{"formula": "EtOH adsorbed on α-cristobalite SiO2(101) with 4.9 F per nm²", "case": "not dissociated, surface concentration 0.61E14 cm-2", "xc": "ωB97M-V//r²SCAN+rVV10", "remark": "not checked against measurements", "adsorption energy E_ads (negative = exothermic) [eV]": -0.50}
{"formula": "InMe2(OiPr) adsorbed on hydroxylated α-Al2O3(0001), with 15.3 bridging OH per nm²", "case": "not dissociated, surface concentration 0.73E14 cm-2", "xc": "rev-vdW-DF2//r²SCAN+rVV10", "remark": "not checked against measurements; counts from the monomer, though the vapour can be largely dimers", "adsorption energy E_ads (negative = exothermic) [eV]": -1.77}
{"formula": "Si(100)-(2×1) with one OH and one H on each dimer (OH all on the same side of the row) and adsorbed HfBr4", "case": "not dissociated, surface concentration 0.85E14 cm-2", "xc": "rev-vdW-DF2//r²SCAN+rVV10", "remark": "not checked against measurements", "adsorption energy E_ads (negative = exothermic) [eV]": -1.02}
{"formula": "PhSH adsorbed on hydroxylated monoclinic HfO2(-111), with 2.3 terminal OH and 2.3 bridging OH per nm²", "case": "not dissociated, surface concentration 0.76E14 cm-2", "xc": "rev-vdW-DF2//r²SCAN+rVV10", "remark": "not checked against measurements", "adsorption energy E_ads (negative = exothermic) [eV]": -1.11}